| crystal | symmetry | functional | modulus of elasticity in shear [GPa] | Young's modulus of elasticity [GPa] |
|---|---|---|---|---|
| Co2NiAl2 | I4mm | PBEsol | 96 | 246 |
| BiSe2 | C2/m | r2SCAN+rVV10 | 16 | 40 |
| Mg11Mn7V6O24 | P-4m2 | r2SCAN+U | 102 | 256 |
| HfWO4 | P-421m | r2SCAN | 116 | 302 |
| Mn2CoAlC | P4/mmm | r2SCAN | 88 | 218 |
| Mn2GeWO6 | P1 | r2SCAN+U | 55 | 147 |
| Al2VO4 | R-3m | r2SCAN+U | 54 | 133 |
| Sr2AuHg | Fm-3m | r2SCAN+rVV10 | 17 | 45 |
| V2NiH6 | I4/mmm | r2SCAN | 54 | 143 |
| MnBe4Al | P63mc | r2SCAN | 133 | 292 |
| YAl2Si2 | P-3m1 | r2SCAN | 47 | 118 |
| rock-salt ScN | Fm-3m | r2SCAN | 169 | 401 |
| NaSrNbVO6 | P21 | r2SCAN | 78 | 199 |
| NbMn4P5 | P-6m2 | r2SCAN | 84 | 195 |
| Co7NiPt2 | P4/mmm | r2SCAN | 68 | 185 |
| TiTaO4 | P-1 | r2SCAN+U | 106 | 275 |